Simulation summary

formula	symmetry	method	relative total energy (Cmme phase taken as zero) [meV/atom]
cubic TiMo	No. 221	PET-MAD-S 1.6 (machine-learned potential)	-26.10